Formula & Symmetry & System & Theory & Remark & Hole mass (harmonic mean over directions) [m_e] \\
\hline
silver tetrathioarsenate & I$\bar{4}$2m, no. 121 & - & HSE06 hybrid DFT & doubtful & 0.913 \\
BrHHfS & R3m, no. 160 & freestanding sheet, thickness of 2 layers & DFT (PBEsol) & - & 0.560 \\